First-principles data

We ran r2SCAN+rVV10 on the AgCuZnGeSe₄(101) surface [No. 82] and found that its specific surface energy is 0.47 J/m2.
We ran r2SCAN+rVV10 on the (102) surface of Dy2SbSe [Pmmn] and found that its electron work function is 3.21 eV.
When the (100) surface of Ni3Sb [Pmmn] (no spin) is calculated with r²SCAN, the specific surface energy is 1.30 J/m2.
We ran G0W0 from r2SCAN (with r2SCAN's spin-orbit coupling added) on zinc-blende CdTe [F-43m] and found that its computed G0W0+SOC direct–fundamental gap difference is 0.00 eV.
We ran r²SCAN on Ca₃CTe [No. 221] and found that its elongation of the Wulff shape is 1, its equilibrium morphology flatness is 1, its fraction of the Wulff shape covered by the predominant {hkl} family is 62 %, its mean specific surface energy of the Wulff polyhedron is 0.68 J/m2, its formation energy of a 5 nm nanoparticle is -0.560 eV per atom and its Wulff shape sphericity Ψ is 0.91.
We ran r²SCAN on the silicon interstitial (Siᵢ) in Pt₂Ga₂Al [No. 164] (remark: with one Ga atom pushed out of its site) and found that its volume change on inserting one Si atom is 10.5 Å3.
We ran evGW0 from r2SCAN on ordered Mg₀.₂₅Zn₀.₇₅Se [No. 121] and found that its smallest direct gap from eigenvalue self-consistent GW0 is 3.37 eV.
When CdAl4Sb4S [Cm] is calculated with r²SCAN, the computed band-gap energy is 0.00 eV.